First-principles data

| compound | symmetry | case | theory | Bader charge of the Pd atom (defect charge +3) [e] | Bader charge of the Pd atom (defect charge +2) [e] | Bader charge of the Pd atom (defect charge 0) [e] | Bader charge of the Pd atom (defect charge -1) [e] | Bader charge of the Pd atom (defect charge -3) [e] | Bader charge of the Pd atom (defect charge -4) [e] |
|---|---|---|---|---|---|---|---|---|---|
| ordered Hf₀.₅Zr₀.₅O₂ | P2₁ | substitutional Pd on the Zr site (Pd_Zr), atomically ordered alloy | r²SCAN | 1.61 | 1.55 | 1.49 | 1.29 | 0.61 | 0.11 |